a bilayer of α-In2Se3-type Ga2Se3 (fourfold side up) on α-In2Se3-type Ga2Se3 (fourfold side down) in AbBcA AbCcA stacking, sites lettered from the bottom, anions in capitals
functional: r²SCAN+rVV10
remark: not checked against measurements
energy relative to AbBcA BcAaB stacking: 82.04 meV per unit cell
d_int (distance between the layers' facing atomic planes): 3.920 Å